Simulation summary

Within DFT-PBEsol, VCrNi10 [C2/m] is found to have a Cr–neighbour distance averaged over the 12 closest atoms of 2.449 Å and a V–neighbour distance averaged over the 12 closest atoms of 2.454 Å.